First-principles data

RhFe₂O₆ (P4₂/mnm, #136) was studied in r2SCAN+U, where its average Fe Bader charge equals 2.00 e, its average Rh Bader charge equals 1.88 e and its average O Bader charge equals -0.98 e.

Co₂FeV (R3̄m, #166) was studied in r²SCAN, where its average V Bader charge equals 1.03 e, its average Fe Bader charge equals -0.17 e and its average Co Bader charge equals -0.43 e.

Cu₁₁NiCa (C2/m, #12) was studied in r²SCAN, where its average Ca Bader charge equals 1.40 e, its average Ni Bader charge equals -0.26 e and its average Cu Bader charge equals -0.10 e.

Within r²SCAN, Pt₈Ni₂Cr (C2/m, #12) is found to have an average Cr Bader charge of 1.19 e, an average Ni Bader charge of 0.51 e and an average Pt Bader charge of -0.28 e.

Cs3Rb2NaAs2 (P3m1) was studied in r2SCAN+rVV10, where its average Cs Bader charge equals 0.60 e, its average Rb Bader charge equals 0.67 e, its average Na Bader charge equals 0.74 e and its average As Bader charge equals -1.94 e.

Cu₂RbCs₃F₉ (P3̄m1, #164) was studied in r²SCAN, where its average Cs Bader charge equals 0.92 e, its average Rb Bader charge equals 0.90 e, its average Cu Bader charge equals 1.57 e and its average F Bader charge equals -0.76 e.

Within r²SCAN, K2USnO6 (Fm-3m) is found to have an average K Bader charge of 0.85 e, an average U Bader charge of 3.00 e, an average Sn Bader charge of 2.59 e and an average O Bader charge of -1.21 e.

Al₂Cu₃Zr₃ (P6̄2m, #189) was studied in r²SCAN, where its average Zr Bader charge equals 1.31 e, its average Cu Bader charge equals -1.57 e and its average Al Bader charge equals 0.40 e.

Sn₃PdV₁₂ (Pmmm, #47) was studied in r²SCAN, where its average V Bader charge equals 0.46 e, its average Pd Bader charge equals -1.77 e and its average Sn Bader charge equals -1.25 e.

Within r2SCAN+U, Fe₃BaTl₂F₁₂ (C2/m, #12) is found to have an average Tl Bader charge of 0.90 e, an average Ba Bader charge of 1.74 e, an average Fe Bader charge of 1.96 e and an average F Bader charge of -0.78 e.

Within r²SCAN, Ni₂Mg₅Sc₄ (P2/m, #10) is found to have an average Sc Bader charge of 1.26 e, an average Mg Bader charge of 0.11 e and an average Ni Bader charge of -2.79 e.

Within r²SCAN, Ru₂Sr₂CP₂ (C2/m, #12) is found to have an average Sr Bader charge of 1.40 e, an average Ru Bader charge of -0.01 e, an average C Bader charge of -1.01 e and an average P Bader charge of -0.89 e.

Sn₂Co₃Zr₂ (R3m, #160) was studied in r²SCAN, where its average Zr Bader charge equals 1.47 e, its average Co Bader charge equals -0.77 e and its average Sn Bader charge equals -0.31 e.

PuPbAgO₅ (C2/c, #15) was studied in r2SCAN+U, where its average Ag Bader charge equals 0.74 e, its average Pb Bader charge equals 1.49 e, its average Pu Bader charge equals 2.73 e and its average O Bader charge equals -0.99 e.

TaMnB2 (Pnma) was studied in r²SCAN, where its average Ta Bader charge equals 1.52 e, its average Mn Bader charge equals 0.31 e and its average B Bader charge equals -0.92 e.

Within r²SCAN, Cr2CoIr9 (P4/mmm) is found to have an average Cr Bader charge of 1.15 e, an average Co Bader charge of 0.60 e and an average Ir Bader charge of -0.32 e.

Within r²SCAN, PtBaSi (P2₁/c, #14) is found to have an average Ba Bader charge of 1.29 e, an average Pt Bader charge of -1.76 e and an average Si Bader charge of 0.47 e.

Within r²SCAN, Ca2AgSn3 (Cm) is found to have an average Ca Bader charge of 1.37 e, an average Ag Bader charge of -0.66 e and an average Sn Bader charge of -0.69 e.

AlPtRuHf (I4̄m2, #119) was studied in r²SCAN, where its average Hf Bader charge equals 1.75 e, its average Ru Bader charge equals -1.38 e, its average Pt Bader charge equals -2.09 e and its average Al Bader charge equals 1.71 e.

MgNaAsO₄ (Pnma, #62) was studied in r²SCAN, where its average Na Bader charge equals 0.88 e, its average Mg Bader charge equals 1.78 e, its average As Bader charge equals 2.80 e and its average O Bader charge equals -1.36 e.

Pd₅Sr (P6/mmm, #191) was studied in r²SCAN, where its average Sr Bader charge equals 1.44 e and its average Pd Bader charge equals -0.29 e.

V3Co4Zn (P4/mmm) was studied in r²SCAN, where its average V Bader charge equals 0.98 e, its average Co Bader charge equals -0.73 e and its average Zn Bader charge equals 0.00 e.

CdSn5Br12 (C2/m) was studied in r2SCAN+rVV10, where its average Cd Bader charge equals 1.09 e, its average Sn Bader charge equals 1.18 e and its average Br Bader charge equals -0.58 e.

Within r²SCAN, Ag₅AsSe₆ (C2/m, #12) is found to have an average Ag Bader charge of 0.41 e, an average As Bader charge of 0.62 e and an average Se Bader charge of -0.45 e.

Within r2SCAN+rVV10, Tl2AgBr3Cl (Amm2) is found to have an average Tl Bader charge of 0.71 e, an average Ag Bader charge of 0.64 e, an average Br Bader charge of -0.49 e and an average Cl Bader charge of -0.60 e.

Ga₆PdY₂ (Fm3̄m, #225) was studied in r²SCAN, where its average Y Bader charge equals 1.59 e, its average Pd Bader charge equals -0.81 e and its average Ga Bader charge equals -0.40 e.

Within r2SCAN+U, MnMgO₃ (Pnma, #62) is found to have an average Mg Bader charge of 1.77 e, an average Mn Bader charge of 2.02 e and an average O Bader charge of -1.26 e.

Within r²SCAN, Ti4NbAl (Cmcm) is found to have an average Ti Bader charge of 0.48 e, an average Nb Bader charge of -1.26 e and an average Al Bader charge of -0.64 e.

Al₃FeLa₃Ge₂ (P6̄2m, #189) was studied in r²SCAN, where its average La Bader charge equals 1.34 e, its average Fe Bader charge equals -1.22 e, its average Al Bader charge equals 0.20 e and its average Ge Bader charge equals -1.70 e.

IrRh₃ (I4/mmm, #139) was studied in r²SCAN, where its average Rh Bader charge equals 0.05 e and its average Ir Bader charge equals -0.16 e.

Within r²SCAN, RuRh₂CaO₆ (R3, #146) is found to have an average Ca Bader charge of 1.59 e, an average Rh Bader charge of 1.35 e, an average Ru Bader charge of 1.84 e and an average O Bader charge of -1.02 e.

Ni₃Zr₇ (P6₃mc, #186) was studied in r²SCAN, where its average Zr Bader charge equals 0.89 e and its average Ni Bader charge equals -2.08 e.